In₃GaSe₄ (P3m1) by r2SCAN -> density 5.14 g/cm3, E_hull (compound itself excluded from the hull) 21 meV/atom, atomisation energy per atom 3.18 eV/atom
Au3Hg (P-3m1) by r2SCAN -> density 17.67 g/cm3, E_hull (compound itself excluded from the hull) 74 meV/atom, atomisation energy per atom 2.59 eV/atom, DOS at the Fermi level 0.25 per eV per atom
KLaSn₂Te₂O₁₂ (P312), temperature: 300 by r2SCAN -> lattice thermal conductivity along the most conductive direction at 300 K (BTE, r2SCAN) 5.53 W/m·K, isotropic average of the lattice thermal conductivity tensor at 300 K without isotopic disorder (phonon Boltzmann equation, r2SCAN meta-GGA) 4.03 W/m·K, τ_4ph⁻¹/τ_tot⁻¹ for heat-carrying modes (r2SCAN-BTE, T = 300 K) 5.3 %, phonon mean free path at 50% cumulative lattice thermal conductivity at 300 K (BTE, r2SCAN) 22.4 nm, κ_lat along the a axis at 300 K from the phonon Boltzmann equation in r2SCAN 5.53 W/m·K, lattice contribution to the thermal conductivity along b at 300 K (Boltzmann transport, r2SCAN meta-GGA) 5.53 W/m·K
TeSe₂ (P-1) by r2SCAN+rVV10 -> E_hull (compound itself excluded from the hull) 18 meV/atom
hexagonal diamond Si by r2SCAN -> computed smallest valence-to-conduction band separation at the same k-point 1.39 eV; vs experimental value: Si (Fd-3m): smallest direct gap 3.4 eV (298 K, at Γ)
Rb2HgZn2GeTe6 (C2/c) by r2SCAN+rVV10 -> ΔE_f -0.59 eV/atom
HfAl2Si (I4/mmm), (110) surface by r2SCAN -> workfunction 4.04 eV
TlBa₂BiAsF₅ (P3m1) by rev-vdW-DF2 -> computed bandgap 0.42 eV